DFT results

PET-OMat-S (machine-learned potential) run on TiGaAl (I41/amd), Mn substituting for Ti, 1 in 8 finished: substitution energy = 1.23 eV
MACE-MPA-0 (machine-learned potential) run on Ni7Sn (P-6m2), neutral vacancy on the Ni sublattice (V_Ni) (site 3 of 3), 24-site supercell, μ_Ni at the Ni-rich limit finished: defect formation energy = 1.03 eV
revTPSS run on Bi3InTe6 (Cmc2_1), (110) surface plane, thickness t = 9.6 Å finished: electron affinity = 4.44 eV
BEEF-vdW run on TaPtTe5 (P21/m), neutral Ta vacancy, 28-atom cell finished: density of states within about 0.4 eV of the Fermi level = 0.377 states/eV per atom
r²SCAN run on ZrAu2Ga (Fm-3m), (110) surface, 9.3 Å film finished: mean distance to the nearest neighbour = 2.799 Å, distance between the film's outermost nuclei = 7.595 Å, shortest distance between two atoms = 2.724 Å
GGA-PBEsol run on Mn3Sb2 (R-3m), (10-11) surface plane, thickness t = 4.5 Å (remark: doubtful) finished: net moment = 0.18 μB per atom
MACE-MPA-0 (machine-learned potential) run on HfNb2Ga3 (P2/m) finished: volume = 17.2 Å³ per atom
GGA-PBEsol run on Sr4PbS5 (I4/mmm) finished: mean electron mass = 0.21 electron masses
SOGGA run on Mn2FeNi (I-4m2), (100) surface plane, thickness t = 7.0 Å (remark: doubtful) finished: work function = 4.44 eV
r²SCAN run on NbS2H (R3m), sheet, 1 layer (remark: doubtful: it includes the strain energy of another functional's geometry) finished: energy of formation = -0.98 eV per atom
TM run on K3Na3Nb8P5O35 (R32), N substituting for O (site 6 of 7), 1 in 35 (remark: doubtful: it includes the strain energy of another functional's geometry) finished: substitution energy = 2.92 eV
HSE12 run on NbNiAl2 (I-4m2), Cd substitutional on Al (Cd_Al) (site 2 of 2), 25% Cd-doped finished: density of states within about 0.4 eV of the Fermi level = 0.462 states/eV per atom
HSE run on RbO4Br (Pnma), (100) surface plane, thickness t = 14.1 Å finished: electron affinity = 2.43 eV
GGA-PBEsol run on In3GaAl2As5P (Cm) finished: hole mass (harmonic mean over directions) = 0.105 m_e, energy of mixing from In3GaAl2As6 and In3GaAl2P6 in the Cm structure = 0.135 meV/atom
HSE12s run on Ba4BiI5 (Immm), (100) surface, 5.2 Å film finished: ionization potential = 4.01 eV
HSE run on MgAg2GeSe4 (I-4), (100) surface plane, thickness t = 5.9 Å finished: ionization potential = 6.11 eV
HSE run on K3AuSn4 (Pmmn) finished: calculated widest gap near the Fermi level = 0.809 eV, calculated gap between filled and empty levels = 0.809 eV
r²SCAN run on Mg2Tl (P-62m), (10-10) surface plane, thickness t = 14.1 Å (remark: doubtful) finished: work function = 3.88 eV
GGA-PBEsol run on SnGe14Si (R3m) finished: calculated gap between filled and empty levels = 0.000 eV
optPBE-vdW run on Mn2Pd3Au6 (C2/m) finished: net moment = 0.77 μB per atom
HISS run on Mg2Cd2HgS5 (Cm), (010) surface, 4.1 Å film (remark: doubtful: it includes the strain energy of another functional's geometry) finished: surface energy = 0.41 J/m²
PET-OMat-S (machine-learned potential) run on GeSi3C3Sn (Amm2) finished: bulk modulus = 131 GPa
rev-vdW-DF2 run on Ge6TeSe5 (Cm), (010) surface plane, thickness t = 5.9 Å (remark: doubtful: it includes the strain energy of another functional's geometry) finished: surface energy = 0.51 J/m²
GGA-PBEsol run on Ba4LaO5 (I4) finished: density of states within about 0.4 eV of the Fermi level = 0.206 states/eV per atom
GGA-PBEsol run on RhTeS2 (R-3m), (11-20) surface plane, thickness t = 5.3 Å finished: surface energy = 0.76 J/m²
PET-MAD-S 1.6 (machine-learned potential) run on KRhSe2 (R-3m), (11-20) surface plane, thickness t = 9.6 Å finished: surface energy = 0.76 J/m²
HSE03 run on ZrTaSi (I4/mmm) finished: calculated band gap = 0.00 eV
HISS run on Hf3Zr5N8 (P-1), O substitutional on N (O_N) (site 2 of 4), on 1 of 16 sublattice sites finished: density of states within about 0.4 eV of the Fermi level = 0.254 states/eV per atom
HSEsol run on CuInSn2 (P4/mmm), (110) surface, 9.1 Å film finished: work function = 4.07 eV
HSE run on calcium metaniobate (C2/m), (010) surface plane, thickness t = 3.8 Å finished: calculated smallest direct gap = 4.986 eV
PBEsol+D3(BJ) run on Sn2GeSi (P2_1/m), (001) surface plane, H-terminated 7.0 Å slab finished: ionization potential = 4.50 eV
AM05 run on L12 NbRu3 (Pm-3m), Ta substituting for Nb, 1 in 8 (remark: doubtful: it includes the strain energy of another functional's geometry) finished: substitution energy = -0.30 eV